## SbTe2 (P-3m1), (20-21) surface
r2SCAN+rVV10 results
remark: perhaps lowered by a distortion
surface energy: 0.3 J/m²

## (112̄0)-oriented Fe₂Co₂Al surface (R3̄m)
r2SCAN meta-GGA results
work function: 4.8 eV

## Cd2TiO4 (Pbam)
the RPA on formation and cohesion (on r2SCAN's orbitals) results
remark: from hcp Ti
formation energy by the RPA: -2.08 eV per atom

## Mn₂Ni (Pnma)
r2SCAN meta-GGA results
bulk modulus: 114 GPa